First-principles data

When a NiSi₂ (110)/zinc-blende BN (110) stack is calculated with r2SCAN+rVV10, the shortest distance across is 2.00 Å and the interface dipole is 0.29 eV.
We ran r2SCAN+rVV10 with HSE06 band edges on WC (10-10) on a CoAl₂O₄ (100) substrate (remark: this method failed a lab check: a barrier's change between two metals on one substrate) and found that its electron barrier is 2.58 eV and its hole barrier is 2.51 eV.
We ran r2SCAN with HSE06 band edges on YIr2 on AlGaN2(10-10) (remark: this method failed its lab check) and found that its electron barrier is 2.64 eV and its hole barrier is 1.54 eV.
When Pbam Ti9Se2(010) on R-3m KPrTe2(10-14) is calculated with r2SCAN+rVV10, the shortest distance across is 2.76 Å and the interface dipole is 0.73 eV.